[DFT (PBE)] Mg8Sc2Fe (space group P4/mmm, No. 123): magnetic moment per atom = 0.13 μ_B/atom
[DFT (PBEsol)] Sr2TiCoO6 (space group P4/mmm, No. 123), +4.5% axial strain in the [001] direction (remark: doubtful: the k-mesh, or the interpolation on it, may be too coarse): magnetic moment per atom = 0.17 μ_B/atom